Task: estimate the TASK on r²SCAN geometries result for α-Ga2O3 (R-3c) with Mo on 1.56% of the Ga sites (6.5×10²⁰ cm⁻³) (periodic array of neutral dopants, at the undoped r2SCAN lattice, no spin-orbit coupling) (remark: not checked against measurements).
Answer: mean energy of the minority-spin Mo d level in the conduction band (above the valence band edge) 6.51 eV, bottom of the minority-spin Mo d level in the conduction band (above the valence band edge) 6.39 eV, top of the minority-spin Mo d level in the conduction band (above the valence band edge) 6.67 eV, filling of the minority-spin Mo d level in the conduction band 0.0 % and share on Mo of the minority-spin Mo d level in the conduction band 72 %